B3LYP-D4/C-PCM gives the Ge-Ge bond-breaking attack of HF₂⁻(aq) on the GeH(OH)₂-GeH₃ cluster model of germanium (with 3 extra explicit water molecules and 1 M etchant, via an associative route) (remark: this method missed its lab check; ωB97M-V's barriers for Ge and SiGe are far above those from measured etch rates) a free energy rise between the two structures that determine the ωB97M-V barrier (25 °C) of 138.3 kJ mol⁻¹. B3LYP-D4/C-PCM gives aq. Cl₂ oxidation of GeH₂(SiH₃)-SiH₃ (Ge-Si bond, SiGe cluster model) (etchant conc. 1 M, single-step oxidation, 3 added explicit H₂O) (remark: this method missed its lab check; ωB97M-V's barriers for Ge and SiGe are far above those from measured etch rates) a free energy rise between the two structures that determine the ωB97M-V barrier (25 °C) of 83.0 kJ mol⁻¹.